{"formula": "Pt3Be2Zn", "sg": "P4/mmm, No. 123", "xc": "DFT-r2SCAN", "bulk modulus K [GPa]": 215}
{"formula": "HfZrTi2P2", "sg": "I4mm", "xc": "DFT-r2SCAN", "bulk modulus K [GPa]": 162}
{"formula": "insizwaite (PtBi2)", "xc": "DFT-r2SCAN", "bulk modulus K [GPa]": 92}
{"formula": "Hg4CdTeSe4", "sg": "R3m, No. 160", "xc": "r2SCAN+rVV10", "bulk modulus K [GPa]": 51}